Relaxed structures from a DFT study of Si on B's site at the As core of the 30° Shockley partial in BAs (F-43m)

They can include metastable forms and reference structures, such as a clean host or a free molecule. Learned potentials proposed many of the starting structures, and made any amorphous part.

The defect in the dipole's cell (As288B287Si, charge +1), relaxed in r2SCAN:
576
Lattice="18.0959 -16.6167 0.8433 17.1672 16.6167 -0.6945 0 0 13.5337" pbc="T T T"
As 10.553 7.953 -0.267
B 12.528 8.637 -0.169
B 24.229 8.587 -0.208
B 14.584 3.113 -0.058
As 14.528 5.183 -0.114
As 20.388 5.166 -0.092
B 16.484 5.867 -0.092
B 22.325 5.853 -0.137
As 16.461 7.938 -0.104
As 22.29 7.905 -0.146
B 18.416 8.624 -0.099
As 12.544 10.72 -0.147
As 18.414 10.695 -0.076
B 14.52 11.398 -0.085
B 20.364 11.385 -0.094
As 18.506 2.409 -0.02
B 20.44 3.101 -0.046
As 14.569 13.473 -0.017
As 20.394 13.457 -0.04
B 16.544 14.168 0.008
As 10.92 -0.351 0.149
As 16.665 -0.352 0.087
B 18.594 0.34 0.067
B 12.813 0.352 0.075
B 22.657 -2.408 0.223
B 10.982 -2.426 0.252
As 24.711 -5.852 0.379
Si 9.052 -5.337 0.392
As 9.062 -3.099 0.397
As 26.688 -3.018 0.421
As 6.887 -6.001 0.514
B 26.683 -5.13 0.471
B 5.167 -2.466 0.609
As 5.221 -0.362 0.743
B 28.708 -2.376 0.774
B 3.337 0.356 0.829
As 34.773 -0.355 0.972
B 32.857 0.352 1.018
As 3.542 2.44 1.008
B 5.546 3.123 1.084
As 28.855 -0.298 1.155
As 5.593 5.199 1.157
B 29.116 3.178 1.295
As 29.143 5.224 1.324
B 7.579 5.86 1.319
B 25.251 5.902 1.445
B 9.566 8.664 1.39
As 9.649 2.379 1.498
As 27.182 2.518 1.487
As 11.565 5.177 1.495
As 23.318 5.186 1.543
As 13.515 7.947 1.54
As 25.233 7.949 1.46
As 21.433 2.417 1.646
B 11.611 3.099 1.563
B 23.36 3.121 1.584
As 17.467 5.173 1.611
B 13.53 5.869 1.558
B 19.414 5.86 1.601
As 19.387 7.928 1.59
B 15.481 8.631 1.583
B 21.333 8.614 1.563
As 15.489 10.705 1.609
As 21.302 10.68 1.595
B 17.451 11.394 1.628
B 21.533 0.347 1.729
As 15.576 2.415 1.661
B 17.52 3.104 1.66
As 17.494 13.468 1.689
B 19.451 14.165 1.68
B 17.75 -13.474 1.845
As 8.081 -0.521 1.765
As 13.753 -0.355 1.803
As 19.602 -0.35 1.761
As 25.398 -0.297 1.753
B 9.906 0.328 1.811
B 15.682 0.344 1.77
As 15.793 -14.175 1.855
As 17.799 -11.402 1.907
B 19.761 -10.711 1.924
As 19.781 -8.636 1.949
B 15.871 -7.946 1.946
As 15.861 -5.878 1.934
B 17.804 -5.184 1.922
As 17.756 -3.113 1.873
B 13.849 -2.428 1.887
B 19.7 -2.42 1.87
B 13.917 -10.703 1.958
As 13.927 -8.641 1.977
B 21.745 -7.948 1.991
As 21.74 -5.87 1.973
B 11.996 -5.204 2.009
B 23.702 -5.172 2.035
As 11.924 -3.135 1.956
As 23.668 -3.093 1.965
B 25.621 -2.359 2.022
As 25.695 -8.657 2.139
B 10.036 -8.032 2.1
B 8.053 -2.526 2.107
As 27.678 -5.853 2.207
B 27.168 0.566 2.173
As 10.113 -5.997 2.259
B 6.066 -5.246 2.256
As 6.117 -3.191 2.254
B 29.664 -5.193 2.376
B 6.332 0.339 2.419
As 29.706 -3.114 2.45
B 31.709 -2.441 2.527
As 2.38 -0.358 2.504
B 0.463 0.351 2.551
As 31.905 -0.357 2.696
B 30.028 0.345 2.776
As 6.548 2.402 2.771
As 30.083 2.447 2.928
B 28.175 5.897 3.044
B 8.575 3.036 3.094
B 26.207 3.279 3.14
As 8.577 5.145 3.057
As 26.208 5.281 3.136
As 10.553 7.955 3.117
B 10.554 5.857 3.151
B 22.341 5.869 3.247
As 22.314 7.93 3.24
B 12.527 8.639 3.217
B 24.26 8.621 3.179
As 12.541 10.724 3.24
As 12.62 2.406 3.305
As 24.325 2.452 3.28
B 14.574 3.105 3.328
B 20.451 3.105 3.336
As 14.523 5.177 3.27
As 20.4 5.173 3.291
B 16.48 5.864 3.293
As 16.46 7.936 3.28
B 18.414 8.624 3.286
As 18.412 10.696 3.312
B 14.517 11.4 3.304
B 20.36 11.387 3.3
As 20.408 13.46 3.343
B 18.617 0.343 3.446
B 24.362 0.364 3.392
As 18.516 2.413 3.362
As 14.563 13.475 3.374
B 16.536 14.168 3.398
As 18.701 -14.175 3.526
As 16.685 -0.349 3.467
As 22.477 -0.339 3.459
B 12.744 0.337 3.481
B 14.849 -13.468 3.575
B 20.676 -13.474 3.551
As 14.884 -11.4 3.629
As 20.733 -11.402 3.617
B 16.833 -10.708 3.609
As 16.847 -8.637 3.633
B 18.8 -7.946 3.637
As 18.789 -5.874 3.624
B 14.894 -5.188 3.633
B 20.742 -5.184 3.645
As 14.837 -3.119 3.582
As 20.697 -3.113 3.588
B 10.929 -2.453 3.646
B 16.769 -2.42 3.553
B 22.643 -2.408 3.61
As 10.811 -0.386 3.557
B 22.709 -10.719 3.68
As 22.733 -8.636 3.7
B 12.953 -7.957 3.683
As 12.967 -5.892 3.688
As 11.019 -8.685 3.764
B 24.707 -7.949 3.796
As 24.714 -5.853 3.761
B 9.017 -5.231 3.843
As 9.017 -3.161 3.799
As 26.702 -3.032 3.798
As 7.079 -5.94 3.895
B 26.689 -5.137 3.851
B 5.198 -2.472 3.994
B 27.23 0.561 3.998
B 28.736 -2.394 4.136
As 5.334 -0.383 4.105
B 3.408 0.347 4.185
As 34.748 -0.355 4.382
As 28.988 -0.322 4.416
B 32.827 0.35 4.432
As 3.556 2.433 4.383
B 5.554 3.113 4.458
As 5.597 5.194 4.536
B 29.137 3.182 4.649
As 27.214 2.508 4.719
As 29.152 5.222 4.702
B 7.582 5.858 4.701
B 9.565 8.665 4.775
As 9.62 2.361 4.888
B 11.595 3.086 4.949
As 11.557 5.168 4.88
As 23.317 5.191 4.935
B 13.526 5.863 4.941
B 25.249 5.909 4.857
As 13.513 7.942 4.923
As 25.238 7.955 4.858
B 21.336 8.617 4.943
As 25.525 -0.283 5.013
As 15.579 2.414 5.041
As 21.43 2.419 5.038
B 17.522 3.105 5.041
B 23.354 3.126 4.975
As 17.469 5.174 4.992
B 19.416 5.862 4.982
As 19.39 7.929 4.971
B 15.48 8.627 4.967
As 15.489 10.702 4.992
As 21.329 10.679 4.965
B 17.451 11.392 5.012
B 15.691 0.343 5.139
B 21.514 0.348 5.138
As 17.499 13.466 5.068
B 19.458 14.164 5.059
As 15.786 -14.176 5.246
B 17.746 -13.474 5.235
As 13.768 -0.358 5.167
As 19.591 -0.349 5.164
B 9.796 0.306 5.247
As 17.798 -11.402 5.292
B 13.922 -10.701 5.339
B 19.76 -10.709 5.309
As 19.782 -8.634 5.333
B 15.873 -7.945 5.33
As 15.867 -5.877 5.323
B 17.807 -5.183 5.309
As 11.923 -3.142 5.327
As 17.756 -3.113 5.259
As 23.681 -3.081 5.343
B 13.847 -2.43 5.263
B 19.697 -2.42 5.257
As 13.93 -8.64 5.362
B 21.747 -7.944 5.376
As 21.744 -5.865 5.356
B 11.954 -5.209 5.371
B 23.709 -5.165 5.416
B 25.646 -2.346 5.385
As 25.695 -8.658 5.522
B 10.023 -7.99 5.455
As 10.022 -5.938 5.475
As 27.674 -5.851 5.594
B 6.103 -5.258 5.609
B 8.039 -2.558 5.552
As 6.111 -3.208 5.653
B 29.656 -5.187 5.766
As 29.693 -3.103 5.846
B 31.69 -2.435 5.918
As 8.032 -0.552 5.912
As 2.411 -0.359 5.865
B 6.23 0.34 5.854
B 0.494 0.351 5.916
As 31.807 -0.345 6.11
B 29.858 0.377 6.198
As 6.527 2.403 6.163
As 30.035 2.455 6.318
As 8.572 5.144 6.442
B 28.176 5.899 6.417
B 8.566 3.038 6.48
B 26.269 3.111 6.511
As 26.243 5.193 6.509
B 10.552 5.855 6.534
As 10.552 7.953 6.5
B 22.335 5.872 6.63
As 22.314 7.933 6.621
B 12.527 8.636 6.598
B 24.254 8.635 6.557
As 12.542 10.72 6.619
B 24.513 0.378 6.739
As 12.629 2.406 6.683
As 18.509 2.413 6.747
As 24.348 2.437 6.654
B 14.579 3.107 6.709
B 20.444 3.108 6.721
As 14.526 5.179 6.653
As 20.396 5.175 6.675
B 16.482 5.865 6.675
As 16.461 7.937 6.663
B 18.416 8.624 6.668
As 18.418 10.695 6.691
B 14.517 11.398 6.682
B 20.37 11.384 6.673
As 20.398 13.455 6.727
As 22.56 -0.338 6.819
B 12.801 0.336 6.842
B 18.595 0.342 6.833
As 14.569 13.473 6.75
B 16.543 14.168 6.775
As 18.711 -14.175 6.905
B 20.684 -13.477 6.929
B 16.762 -2.422 6.936
As 10.906 -0.382 6.917
As 16.666 -0.351 6.854
B 14.827 -13.475 6.962
As 14.877 -11.404 7.013
As 20.737 -11.403 6.997
B 16.83 -10.711 6.994
As 16.848 -8.639 7.016
B 18.801 -7.946 7.02
As 18.796 -5.873 7.007
B 14.874 -5.188 7.009
B 20.749 -5.181 7.028
As 14.828 -3.119 6.963
As 20.704 -3.107 6.969
B 10.94 -2.467 7.021
B 22.657 -2.407 6.99
B 22.712 -10.722 7.061
As 11.004 -8.661 7.128
As 22.734 -8.638 7.083
B 12.945 -7.956 7.063
As 12.936 -5.892 7.054
As 24.711 -5.852 7.146
B 24.707 -7.949 7.179
B 9.046 -5.3 7.167
B 26.683 -5.13 7.238
As 9.054 -3.279 7.164
As 26.688 -3.018 7.188
As 7.085 -5.939 7.268
B 5.171 -2.471 7.376
B 28.708 -2.376 7.541
As 5.223 -0.368 7.51
B 3.34 0.355 7.596
As 34.772 -0.355 7.739
B 32.857 0.351 7.785
As 3.545 2.438 7.775
As 28.855 -0.299 7.922
B 5.55 3.116 7.85
As 5.594 5.195 7.924
B 29.118 3.173 8.059
As 29.146 5.218 8.084
B 7.58 5.859 8.086
B 25.251 5.906 8.21
As 25.239 7.954 8.215
B 9.566 8.663 8.156
As 9.648 2.371 8.264
As 27.182 2.517 8.253
B 11.608 3.095 8.329
B 23.36 3.124 8.35
As 11.564 5.174 8.261
As 23.32 5.19 8.307
B 13.529 5.868 8.324
As 13.514 7.946 8.306
B 15.479 8.63 8.349
B 21.338 8.619 8.324
As 21.332 10.681 8.342
As 15.576 2.414 8.427
As 21.435 2.419 8.412
B 17.52 3.104 8.426
As 17.468 5.174 8.377
B 19.415 5.863 8.366
As 19.391 7.93 8.354
As 15.487 10.705 8.374
B 17.448 11.394 8.39
B 19.452 14.165 8.444
As 8.092 -0.557 8.514
As 19.602 -0.349 8.527
As 25.398 -0.297 8.519
B 15.681 0.344 8.536
B 21.534 0.348 8.495
As 17.493 13.467 8.454
As 15.793 -14.175 8.622
B 17.75 -13.474 8.612
As 17.757 -3.113 8.638
B 19.7 -2.419 8.636
As 13.751 -0.358 8.568
B 9.904 0.318 8.573
As 17.8 -11.403 8.674
B 13.918 -10.704 8.723
B 19.761 -10.711 8.691
As 13.928 -8.642 8.739
As 19.782 -8.636 8.716
B 15.873 -7.946 8.711
As 15.866 -5.878 8.694
As 21.741 -5.869 8.741
B 17.808 -5.183 8.686
As 11.919 -3.14 8.712
As 23.668 -3.093 8.732
B 13.844 -2.429 8.651
B 10.024 -7.989 8.84
B 21.745 -7.947 8.758
As 10.021 -5.936 8.825
B 11.953 -5.208 8.751
B 23.702 -5.172 8.803
B 8.066 -2.565 8.842
B 25.621 -2.359 8.788
As 25.694 -8.658 8.905
B 27.168 0.566 8.94
As 27.677 -5.853 8.974
B 6.11 -5.252 8.981
As 6.125 -3.199 9.018
B 29.663 -5.193 9.143
As 29.705 -3.114 9.217
B 6.344 0.322 9.178
B 31.709 -2.441 9.293
As 2.38 -0.358 9.269
B 0.463 0.351 9.318
As 31.905 -0.357 9.463
B 30.028 0.345 9.543
As 6.554 2.391 9.535
As 30.082 2.447 9.695
As 8.578 5.144 9.823
B 28.175 5.896 9.793
B 8.577 3.035 9.858
B 26.208 3.279 9.906
As 26.208 5.282 9.896
B 10.554 5.857 9.916
As 10.553 7.955 9.884
B 24.261 8.621 9.935
As 24.325 2.453 10.045
As 14.523 5.177 10.036
B 22.341 5.869 10.011
As 16.46 7.936 10.045
As 22.315 7.931 10.001
B 12.527 8.639 9.983
B 18.414 8.624 10.048
As 12.541 10.724 10.006
B 20.359 11.387 10.042
As 12.621 2.407 10.07
As 18.516 2.413 10.128
B 14.574 3.105 10.094
B 20.451 3.105 10.102
As 20.4 5.174 10.056
B 16.48 5.864 10.058
As 18.412 10.696 10.068
B 14.517 11.4 10.07
As 14.562 13.475 10.141
As 20.408 13.46 10.105
As 16.685 -0.349 10.232
As 22.477 -0.339 10.225
B 12.745 0.338 10.246
B 18.617 0.343 10.212
B 24.361 0.364 10.158
B 16.536 14.168 10.164
As 18.701 -14.175 10.292
B 14.849 -13.468 10.341
B 20.676 -13.475 10.317
As 14.836 -3.119 10.342
B 16.769 -2.42 10.318
As 10.812 -0.385 10.319
As 14.884 -11.4 10.395
As 20.733 -11.402 10.383
B 16.832 -10.708 10.376
B 22.709 -10.719 10.445
As 16.847 -8.637 10.399
B 12.954 -7.958 10.442
B 18.799 -7.946 10.403
As 12.967 -5.892 10.415
As 18.789 -5.874 10.39
B 14.894 -5.187 10.383
B 20.742 -5.184 10.412
As 20.696 -3.113 10.355
B 10.93 -2.451 10.403
B 22.643 -2.408 10.377
As 11.02 -8.686 10.489
As 22.733 -8.636 10.466
As 24.714 -5.853 10.528
B 9.02 -5.233 10.505
As 9.019 -3.162 10.546
B 24.707 -7.949 10.563
As 7.082 -5.94 10.644
B 26.689 -5.137 10.618
As 26.702 -3.032 10.565
B 5.199 -2.474 10.754
B 27.23 0.561 10.765
B 28.736 -2.393 10.903
As 5.334 -0.384 10.865
B 3.407 0.346 10.949
As 34.748 -0.355 11.148
As 3.556 2.433 11.149
As 28.987 -0.322 11.183
B 32.827 0.35 11.199
B 5.554 3.113 11.22
As 5.598 5.194 11.3
B 29.135 3.186 11.413
As 27.214 2.51 11.484
As 29.15 5.229 11.462
B 7.582 5.858 11.467
B 9.566 8.665 11.541
As 11.559 5.171 11.646
B 25.249 5.905 11.622
As 25.234 7.952 11.613
As 9.624 2.369 11.652
B 11.599 3.09 11.715
B 23.354 3.123 11.74
As 23.315 5.188 11.699
B 13.527 5.865 11.708
B 19.414 5.86 11.747
As 13.515 7.943 11.689
As 19.386 7.927 11.736
B 15.481 8.628 11.733
B 21.332 8.613 11.704
As 21.3 10.679 11.713
As 25.525 -0.282 11.779
As 15.58 2.415 11.807
As 21.429 2.418 11.805
B 17.522 3.104 11.807
As 17.468 5.174 11.758
As 15.491 10.703 11.757
B 17.453 11.392 11.774
As 17.499 13.466 11.834
B 19.458 14.164 11.823
As 13.77 -0.354 11.932
As 19.59 -0.35 11.93
B 15.693 0.344 11.905
B 21.514 0.347 11.904
As 15.785 -14.175 12.013
B 17.745 -13.473 12.001
As 10.123 -6.002 12.037
As 17.754 -3.114 12.025
B 13.852 -2.427 12.028
B 19.697 -2.421 12.023
B 9.8 0.317 12.007
As 17.797 -11.402 12.059
B 13.921 -10.7 12.104
B 19.759 -10.709 12.076
As 13.929 -8.64 12.124
As 19.781 -8.634 12.1
B 15.872 -7.945 12.096
B 21.746 -7.944 12.142
As 15.86 -5.878 12.084
As 21.743 -5.865 12.123
B 12.006 -5.204 12.11
B 17.803 -5.183 12.074
As 11.928 -3.134 12.082
As 23.681 -3.081 12.11
B 10.039 -8.035 12.192
B 23.708 -5.165 12.183
B 25.646 -2.346 12.152
As 25.695 -8.658 12.288
B 6.066 -5.253 12.341
B 8.026 -2.519 12.286
As 27.674 -5.851 12.361
As 6.107 -3.2 12.419
B 29.657 -5.187 12.532
As 29.693 -3.103 12.613
As 2.411 -0.359 12.63
B 6.217 0.356 12.617
B 31.69 -2.434 12.685
As 8.022 -0.515 12.661
B 0.495 0.351 12.683
As 31.807 -0.343 12.877
As 6.522 2.413 12.93
B 29.857 0.379 12.965
As 30.034 2.459 13.085
B 8.566 3.042 13.246
As 8.573 5.147 13.209
B 28.176 5.899 13.184
B 26.269 3.111 13.278
As 26.242 5.194 13.276
B 10.553 5.857 13.301
As 12.636 2.417 13.45
As 24.348 2.436 13.421
B 24.513 0.378 13.506
As 22.559 -0.338 13.586
As 18.711 -14.175 13.671
B 14.826 -13.474 13.729
B 20.684 -13.476 13.695
As 14.827 -3.12 13.73
As 20.704 -3.107 13.736
B 16.762 -2.423 13.703
As 14.875 -11.403 13.78
As 20.736 -11.403 13.764
B 16.828 -10.71 13.76
B 22.711 -10.722 13.826
As 16.846 -8.638 13.783
As 22.734 -8.638 13.848
B 12.95 -7.96 13.83
B 18.8 -7.945 13.787
As 12.94 -5.897 13.82
As 18.791 -5.873 13.773
B 14.875 -5.189 13.776
B 20.746 -5.181 13.794
As 11.01 -8.662 13.894
B 24.707 -7.949 13.946
